AlCuYLi (No. 216), (111)-oriented surface | r2SCAN meta-GGA | surface energy 1.23 J m-2
double perovskite ZrMgLa2O6 | HSE06 hybrid DFT | optical dielectric constant 4.13 | lowest optical phonon frequency at Γ 87 cm⁻¹ | highest Γ-point phonon frequency including LO–TO splitting 686 cm⁻¹
Sn2Na3GeP3 (No. 157) | r²SCAN+rVV10 | formation energy from the elements -0.36 eV atom⁻¹
Zr3SiC2 (No. 194) | r2SCAN meta-GGA | mass density 5.93 g/cm^3 | energy relative to competing phases 76 meV per atom | cohesive energy 7.08 eV atom⁻¹ | density of states at the Fermi level 0.28 per eV per atom
W23UN48 (No. 21), (110)-oriented surface | r2SCAN meta-GGA (remark: perhaps lowered by a distortion) | surface energy 1.31 J m-2
Ba22Rb2Si8O39 (No. 83) | r2SCAN meta-GGA | mean atomic volume 17.1 Å³/atom
Bi11GdGe12Te36 (No. 5) | r²SCAN+rVV10 | mass density 6.42 g/cm^3 | energy relative to competing phases 3 meV per atom | cohesive energy 3.10 eV atom⁻¹
V3C2 (No. 167), single copper impurity atom | DFT (PBEsol) | solution enthalpy ΔH_sol of copper 2.74 eV | solution energy of Cu referenced to its chemical potential at saturation 2.74 eV | ΔV_rel(Cu) 0.4 Å³ | change in heat of solution ΔH_sol on going from the elemental reference to saturation 0.00 eV
BiPt5Pd2 (No. 139), (101)-oriented surface | r²SCAN+rVV10 | surface energy 1.59 J m-2
Ba5Ag2TeO14P2 (No. 166), (10-14)-oriented surface | r2SCAN meta-GGA | surface energy 0.72 J m-2
SnFeHf (No. 216), H_i | r2SCAN meta-GGA (remark: in a cell of 12 atoms) | binding energy (BE) of one additional H atom 0.09 eV | partial atomic volume of a single added H atom 0.5 Å³
SrMgB2O5 (P21/c), (010) surface | r2SCAN meta-GGA | ionisation energy 6.01 eV
Pt2Co3Fe (No. 65) | r2SCAN meta-GGA | computed energy gap 0.00 eV
beryllium telluride (No. 186) | HSE06 with spin-orbit coupling | difference between the direct and fundamental band gaps (HSE06+SOC) 0.83 eV | decrease in the HSE06 bandgap on including SOC 0.32 eV
Ga2Mo3N (No. 213) | r2SCAN meta-GGA | mass density 9.28 g/cm^3 | energy relative to competing phases 165 meV per atom | cohesive energy 4.74 eV atom⁻¹ | density of states at the Fermi level 0.78 per eV per atom
In3Rh6SbS4 (No. 10) | HSE06 hybrid DFT | mean atomic volume 17.6 Å³/atom
Mg3B14C6N8 (No. 147) | r²SCANh | magnetization M 0.00 μB/atom
CaPbMgTe3 (C2/m) | r2SCAN meta-GGA | mass density 5.78 g/cm^3 | energy relative to competing phases 55 meV per atom | cohesive energy 3.34 eV atom⁻¹
MgPdHg2 (I4/mmm) | r2SCAN meta-GGA | mass density 11.99 g/cm^3 | cohesive energy 1.96 eV atom⁻¹ | density of states at the Fermi level 0.304 per eV per atom
Pt5Fe2 (No. 15) | r2SCAN meta-GGA | bulk elastic modulus 231 GPa
Al2W4BaB4 (No. 121), (001)-oriented surface | r2SCAN meta-GGA | E_vac − E_F 2.29 eV
MgY2NSe2F (No. 2) | r2SCAN meta-GGA | formation energy from the elements -2.36 eV atom⁻¹
Zn3Ni2Y (No. 191), (30-31)-oriented surface | RPBE (remark: on (30−31), next to Ni and Y) | dissociative adsorption barrier of gas-phase N2 (RPBE) 0.73 eV | dissociation barrier of adsorbed N2 (RPBE) 1.25 eV | N2 dissociation TS energy (RPBE) 0.73 eV
Na2SiAs2 (Ibam) | HSE06 hybrid DFT | computed energy gap 1.29 eV